Calculated properties

## gas-phase reaction Pt(PMe3)3 → Pt(PMe3)2 + PMe3
PBE0-D3(BJ) results
remark: not checked against measurements
bond-breaking enthalpy at 298 K: 107.6 kJ mol⁻¹
reaction entropy at 298 K and 1 bar: 154 J/(mol K)

## the gas-phase reaction P(OH)2 → P(OH) + OH
CCSD(T)//PBE0-D3(BJ) results
remark: not checked against measurements
bond-breaking enthalpy at 298 K: 391.5 kJ mol⁻¹

## gas-phase reaction Hf(OMe)4(C2H4) → Hf(OMe)4 + C2H4
PBE0-D3(BJ) results
remark: not checked against measurements; a ligand is only loosely held
bond-breaking enthalpy at 298 K: 10.9 kJ mol⁻¹
reaction entropy at 298 K and 1 bar: 104 J/(mol K)

## gas-phase reaction Cr(PF3)3 → Cr(PF3)2 + PF3
ωB97M-V//PBE0-D3(BJ) results
remark: this method missed its lab check; a ground state's spin is unsure
bond-breaking enthalpy at 298 K: 90.1 kJ mol⁻¹
ΔGr at 298 K and 1 bar: 44 kJ mol⁻¹
ΔGr at 500 K and 1 bar: 9 kJ mol⁻¹
ΔGr at 700 K and 1 bar: -25 kJ mol⁻¹

## gas-phase reaction ZrCl2 → ZrCl + Cl
ωB97M-V//PBE0-D3(BJ) results
remark: not checked against measurements; a ground state's spin is unsure; spin-orbit coupling is treated only roughly
bond-breaking enthalpy at 298 K: 521.1 kJ mol⁻¹
ΔGr at 298 K and 1 bar: 489 kJ mol⁻¹
ΔGr at 500 K and 1 bar: 465 kJ mol⁻¹
ΔGr at 700 K and 1 bar: 441 kJ mol⁻¹

## gas-phase reaction GeCl2(NH3) → GeCl2 + NH3
CCSD(T)//PBE0-D3(BJ) results
remark: not checked against measurements
bond-breaking enthalpy at 298 K: 80.4 kJ mol⁻¹

## gas-phase reaction AsH2Et → AsH2 + Et
r2SCAN-D4//PBE0-D3(BJ) results
bond-breaking enthalpy at 298 K: 231.2 kJ mol⁻¹

## gas-phase reaction ScCp2(nPr) → ScCp2 + nPr
ωB97M-V//PBE0-D3(BJ) results
remark: not checked against measurements
bond-breaking enthalpy at 298 K: 249.6 kJ mol⁻¹
ΔGr at 298 K and 1 bar: 185 kJ mol⁻¹
ΔGr at 500 K and 1 bar: 142 kJ mol⁻¹
ΔGr at 700 K and 1 bar: 100 kJ mol⁻¹

## gas-phase reaction Ga(OH)3 → Ga(OH)2 + OH
CCSD(T)//PBE0-D3(BJ) results
remark: not checked against measurements
bond-breaking enthalpy at 298 K: 433.2 kJ mol⁻¹

## gas-phase reaction SbMe2(SH) → SbMe2 + SH
PBE0-D3(BJ) results
remark: not checked against measurements
bond-breaking enthalpy at 298 K: 271.3 kJ mol⁻¹
reaction entropy at 298 K and 1 bar: 144 J/(mol K)

## gas-phase reaction B(OH) → B + OH
ωB97M-V//PBE0-D3(BJ) in PySCF results
remark: not checked against measurements
bond-breaking enthalpy at 298 K: 665.6 kJ mol⁻¹

## gas-phase reaction CoCp(C2H4)2 → CoCp(C2H4) + C2H4
ωB97M(2)//PBE0-D3(BJ) results
remark: this method missed its lab check; far from the other functionals
bond-breaking enthalpy at 298 K: 237.0 kJ mol⁻¹

## gas-phase reaction ZnFCl → ZnCl + F
ωB97M-V//PBE0-D3(BJ) results
bond-breaking enthalpy at 298 K: 502.6 kJ mol⁻¹
ΔGr at 298 K and 1 bar: 463 kJ mol⁻¹
ΔGr at 500 K and 1 bar: 435 kJ mol⁻¹
ΔGr at 700 K and 1 bar: 408 kJ mol⁻¹

## the gas-phase reaction IrCp(CO)(OH2) → IrCp(OH2) + CO
CCSD(T)//PBE0-D3(BJ) results
remark: not checked against measurements
bond-breaking enthalpy at 298 K: 272.2 kJ mol⁻¹

## gas-phase reaction AlMe2(OEt) → AlMe(OEt) + Me
r2SCAN-D4//PBE0-D3(BJ) results
remark: not checked against measurements
bond-breaking enthalpy at 298 K: 318.6 kJ mol⁻¹

## gas-phase reaction Hf(CH2tBu)Cl3 → HfCl3 + CH2tBu
ωB97M(2)//PBE0-D3(BJ) results
remark: not checked against measurements
bond-breaking enthalpy at 298 K: 316.1 kJ mol⁻¹

## gas-phase reaction Ta(NtBu)Cl3 → Ta(NtBu)Cl2 + Cl
ωB97M(2)//PBE0-D3(BJ) results
bond-breaking enthalpy at 298 K: 476.7 kJ mol⁻¹

## gas-phase reaction PdCl → Pd + Cl
CCSD(T)//PBE0-D3(BJ) results
remark: not checked against measurements
bond-breaking enthalpy at 298 K: 274.8 kJ mol⁻¹

## gas-phase reaction AlCl2(OMe) → AlCl2 + OMe
ωB97M-V//PBE0-D3(BJ) results
remark: not checked against measurements
bond-breaking enthalpy at 298 K: 469.3 kJ mol⁻¹
ΔGr at 298 K and 1 bar: 422 kJ mol⁻¹
ΔGr at 500 K and 1 bar: 388 kJ mol⁻¹
ΔGr at 700 K and 1 bar: 354 kJ mol⁻¹

## gas-phase reaction InF3(SMe2) → InF3 + Me2S
ωB97M-V//PBE0-D3(BJ) results
remark: this method missed its lab check
bond-breaking enthalpy at 298 K: 123.7 kJ mol⁻¹
ΔGr at 298 K and 1 bar: 82 kJ mol⁻¹
ΔGr at 500 K and 1 bar: 52 kJ mol⁻¹
ΔGr at 700 K and 1 bar: 23 kJ mol⁻¹

## gas-phase reaction WCl5 → WCl4 + Cl
r2SCAN-D4//PBE0-D3(BJ) results
remark: spin-orbit coupling is treated only roughly
bond-breaking enthalpy at 298 K: 281.3 kJ mol⁻¹

## the gas-phase reaction AsMe2(OtBu) → AsMe2 + OtBu
r2SCAN-D4//PBE0-D3(BJ) results
remark: not checked against measurements
bond-breaking enthalpy at 298 K: 283.3 kJ mol⁻¹

## the gas-phase reaction InCl3(PH3) → InCl3 + PH3
PBE0-D3(BJ) results
remark: this method missed its lab check
bond-breaking enthalpy at 298 K: 70.9 kJ mol⁻¹
reaction entropy at 298 K and 1 bar: 130 J/(mol K)

## gas-phase reaction GaH2(NEt2) → GaH(NEt2) + H
ωB97M(2)//PBE0-D3(BJ) results
remark: not checked against measurements
bond-breaking enthalpy at 298 K: 344.2 kJ mol⁻¹

## gas-phase reaction MoCl5Br → MoCl5 + Br
PBE0-D3(BJ) results
bond-breaking enthalpy at 298 K: 68.2 kJ mol⁻¹
reaction entropy at 298 K and 1 bar: 139 J/(mol K)

## gas-phase reaction ZnCl(NH2) → Zn(NH2) + Cl
PBE0-D3(BJ) results
bond-breaking enthalpy at 298 K: 441.7 kJ mol⁻¹
reaction entropy at 298 K and 1 bar: 129 J/(mol K)

## gas-phase reaction WBr5 → WBr4 + Br
r2SCAN-D4//PBE0-D3(BJ) results
remark: spin-orbit coupling is treated only roughly
bond-breaking enthalpy at 298 K: 207.2 kJ mol⁻¹

## gas-phase reaction ZrCp2(NEt2)2 → ZrCp2(NEt2) + NEt2
ωB97M-V//PBE0-D3(BJ) results
remark: not checked against measurements
bond-breaking enthalpy at 298 K: 277.6 kJ mol⁻¹
ΔGr at 298 K and 1 bar: 213 kJ mol⁻¹
ΔGr at 500 K and 1 bar: 169 kJ mol⁻¹
ΔGr at 700 K and 1 bar: 125 kJ mol⁻¹

## gas-phase reaction GeMe3(NHEt) → GeMe3 + NHEt
PBE0-D3(BJ) results
remark: not checked against measurements
bond-breaking enthalpy at 298 K: 326.9 kJ mol⁻¹
reaction entropy at 298 K and 1 bar: 175 J/(mol K)

## gas-phase reaction SnF2 → SnF + F
PBE0-D3(BJ) results
remark: spin-orbit coupling is treated only roughly
bond-breaking enthalpy at 298 K: 494.5 kJ mol⁻¹
reaction entropy at 298 K and 1 bar: 118 J/(mol K)

## the gas-phase reaction Y(mmp)3 → Y(mmp)2 + mmp, mmp: 1-methoxy-2-methyl-2-propoxo
ωB97M-V//PBE0-D3(BJ) results
remark: not checked against measurements; the functionals disagree widely
bond-breaking enthalpy at 298 K: 558.3 kJ mol⁻¹
ΔGr at 298 K and 1 bar: 494 kJ mol⁻¹
ΔGr at 500 K and 1 bar: 448 kJ mol⁻¹
ΔGr at 700 K and 1 bar: 403 kJ mol⁻¹

## gas-phase reaction WF5(OEt) → WF5 + OEt
ωB97M(2)//PBE0-D3(BJ) results
remark: not checked against measurements
bond-breaking enthalpy at 298 K: 388.8 kJ mol⁻¹